Computed values

orthorhombic boron nitride (Fmm2), +4.5% (010) biaxial strain, out-of-plane dimension fixed; rev-vdW-DF2; energy relative to the unstrained cell 108.2 meV/atom; mean in-plane stress, positive in tension 38.74 GPa
trigonal ordered In$_{0.75}$Ga$_{0.25}$Te$_{0.5}$Se$_{0.5}$ (P3m1), +2.4% (0001) biaxial strain, out-of-plane dimension fixed; LDA; energy relative to the unstrained cell 8.767 meV/atom; mean in-plane stress, positive in tension 1.841 GPa